Computed values

Sn4As2Te [#166] by r2SCAN, from the optical spectrum => Drude plasma frequency 3.25 eV
CuZnSe2 [#156] by r2SCAN, from the optical spectrum => Drude plasma frequency 2.67 eV
ScAl20N19 [#156] by r2SCAN, from the optical spectrum => Drude plasma frequency 2.39 eV
MgTi2TaN4 [#123] by r2SCAN, from the optical spectrum => Drude plasma frequency 6.71 eV